First-principles data

PET-OMAD-S (machine-learned potential) run on WRuIr₂O₈ in Cmmm, neutral antisite W on the Ir sublattice, 24-atom cell, chemical potentials of the pure elements finished: defect formation enthalpy ΔH_f = -3.1 eV
LDA run on 2H-MoS2 in P63/mmc, neutral Mo vacancy, 24-atom cell, S-rich (remark: doubtful: it includes the strain energy of another functional's geometry) finished: defect formation enthalpy ΔH_f = 3.8 eV
GGA-PBE run on stage-1 LiC₆, neutral O interstitial defect, 42-atom supercell, Li-rich conditions (remark: doubtful: it includes the strain energy of another functional's geometry) finished: defect formation enthalpy ΔH_f = 0.1 eV
GGA-PBE run on ScAlN2 in C2/m, neutral Al vacancy, under +1% of biaxial strain in the (11-20) plane ({110} on the underlying cubic axes), 36-atom cell, from the pure elements finished: defect formation enthalpy ΔH_f = 7.5 eV
GGA-PBEsol run on Ru₃Ga in P6₃/mmc, neutral vacancy on the Ga sublattice, 24-atom supercell, Ga-rich conditions finished: defect formation enthalpy ΔH_f = 2.6 eV
SevenNet-0 (machine-learned potential) run on rock-salt titanium nitride, neutral O interstitial defect, 32-atom supercell, Ti-rich conditions finished: defect formation enthalpy ΔH_f = 1.1 eV
r²SCAN run on ordered In₀.₇₅Ga₀.₂₅P in P4̄3m, neutral O interstitial defect, 32-atom cell, chemical potentials of the pure elements finished: defect formation enthalpy ΔH_f = -1.6 eV
MACE-MPA-0 (machine-learned potential) run on NiCuSi in F4̄3m, neutral vacancy on the Si sublattice, 24-atom cell, chemical potentials of the pure elements finished: defect formation enthalpy ΔH_f = 2.6 eV
PET-OMat-S (machine-learned potential) run on LiTi3S6 in P-3m1, neutral Li-on-Ti antisite (site 2 of 2), 30-atom cell, from the pure elements (remark: doubtful: it includes the strain energy of another functional's geometry) finished: defect formation enthalpy ΔH_f = 2.7 eV
PET-OMat-S (machine-learned potential) run on RuNiSi₂ in Pmn2₁, neutral vacancy on the Ru sublattice, 32-atom cell, chemical potentials of the pure elements finished: defect formation enthalpy ΔH_f = 2.4 eV
PET-OMat-S (machine-learned potential) run on HfFeGe in P31m, neutral vacancy on the Ge sublattice (next to 6 Fe and 3 Hf), 27-atom cell, chemical potentials of the pure elements finished: defect formation enthalpy ΔH_f = 2.6 eV
r²SCAN run on WTaS₄ in P3̄m1, neutral vacancy on the Ta sublattice, 48-atom cell, chemical potentials of the pure elements (remark: doubtful: it includes the strain energy of another functional's geometry) finished: defect formation enthalpy ΔH_f = 5.6 eV
GGA-PBEsol run on Zn₆SSe₄Te in P3m1, neutral F interstitial defect, 36-atom cell, chemical potentials of the pure elements finished: defect formation enthalpy ΔH_f = -1.8 eV
rVV10 run on ordered TaMoS₀.₅Se₃.₅ in P3m1, neutral vacancy on the Mo sublattice (site 1 of 2), 36-atom cell, chemical potentials of the pure elements (remark: doubtful: it includes the strain energy of another functional's geometry) finished: defect formation enthalpy ΔH_f = 4.7 eV
GGA-PBEsol run on TaNb₂N₃ in P6̄m2, neutral antisite Ta on the Nb sublattice, 24-atom cell, chemical potentials of the pure elements finished: defect formation enthalpy ΔH_f = 0.0 eV
WC run on ordered Ba₀.₇₅Ca₀.₂₅FCl in I4mm, neutral vacancy on the Cl sublattice (13-fold site), 24-atom cell, chemical potentials of the pure elements (remark: doubtful: it includes the strain energy of another functional's geometry) finished: defect formation enthalpy ΔH_f = 4.5 eV
LDA run on ordered Rb₀.₅K₀.₅H in R3̄m, neutral vacancy on the Rb sublattice, 28-atom cell, chemical potentials of the pure elements (remark: doubtful: it includes the strain energy of another functional's geometry) finished: defect formation enthalpy ΔH_f = 3.0 eV
GGA-PBEsol run on ordered In₁.₅Al₀.₅O₃ in R3, neutral vacancy on the In sublattice (site 1 of 3), 40-atom cell, chemical potentials of the pure elements (remark: doubtful: it includes the strain energy of another functional's geometry) finished: defect formation enthalpy ΔH_f = 8.3 eV
GGA-PBE run on ordered AlP₀.₇₅As₀.₂₅ in Amm2, neutral vacancy on the As sublattice, (001) biaxial strain ε = -1%, 32-atom cell, relative to the pure elements finished: defect formation enthalpy ΔH_f = 3.6 eV
GGA-PBE run on MnCoF4 in Cmm2, neutral Mn-on-Co antisite, 24-atom cell, from the pure elements (remark: doubtful) finished: defect formation enthalpy ΔH_f = -1.7 eV
PET-OMat-S (machine-learned potential) run on silicon carbide in Imm2, neutral vacancy on the Si sublattice, Si-rich chemical potentials, 32 atoms per supercell, biaxial ε_∥ = +2.25% in (110) finished: defect formation enthalpy ΔH_f = 7.6 eV
vdW-DF run on pyrite-type ZnSe2 in Pa-3, neutral Se-on-Zn antisite, 24-atom cell, Zn-rich finished: defect formation enthalpy ΔH_f = 3.8 eV
GGA-PBE run on HfTiSi4 in Amm2, neutral Si-on-Ti antisite, 30-atom cell, from the pure elements (remark: doubtful: it includes the strain energy of another functional's geometry) finished: defect formation enthalpy ΔH_f = 4.2 eV
WC run on Ta4Zn5 in I4/mmm, neutral Ta vacancy, 27-atom cell, Ta-rich (remark: doubtful: it includes the strain energy of another functional's geometry) finished: defect formation enthalpy ΔH_f = 2.9 eV
WC run on ordered InAs₀.₅Sb₀.₅ in P4̄m2, neutral antisite In on the Sb sublattice, 32-atom cell, chemical potentials of the pure elements (remark: doubtful: it includes the strain energy of another functional's geometry) finished: defect formation enthalpy ΔH_f = 1.2 eV
GGA-PBEsol run on ordered Sn₀.₂Si₀.₈C in R3m, neutral vacancy on the Si sublattice (site 2 of 4), 40-atom cell, chemical potentials of the pure elements finished: defect formation enthalpy ΔH_f = 7.1 eV
SevenNet-0 (machine-learned potential) run on PdCu3 in P4/mmm, neutral Pd-on-Cu antisite (site 2 of 2), under -2% of biaxial strain in the (001) plane, 32-atom cell, Pd-rich finished: defect formation enthalpy ΔH_f = 0.1 eV
r²SCAN run on ordered Hf₀.₂₅Zr₀.₂₅Ti₀.₅N in C2/m, neutral vacancy on the Hf sublattice, 32-atom cell, chemical potentials of the pure elements finished: defect formation enthalpy ΔH_f = 2.1 eV
PET-OMat-S+D3(BJ) (machine-learned potential) run on PbF4 in I4/mmm, neutral F vacancy (1-fold site), 25-atom cell, Pb-rich finished: defect formation enthalpy ΔH_f = -0.7 eV
PBE+D3(BJ) run on BiSb₃Se₂Te₄ in Cm, neutral Te interstitial, 30-atom cell, chemical potentials of the pure elements finished: defect formation enthalpy ΔH_f = 2.0 eV
vdW-DF-C09 run on chromium(III) oxychloride, neutral vacancy on the O sublattice in a sheet, 24-atom cell, chemical potentials of the pure elements (remark: doubtful: it includes the strain energy of another functional's geometry) finished: defect formation enthalpy ΔH_f = 5.1 eV
GGA-PBE run on ordered Hf₀.₅Zr₀.₂₅Ti₀.₂₅O₂ in Pm, neutral O interstitial, 24-atom cell, chemical potentials of the pure elements (remark: doubtful: it includes the strain energy of another functional's geometry) finished: defect formation enthalpy ΔH_f = 2.2 eV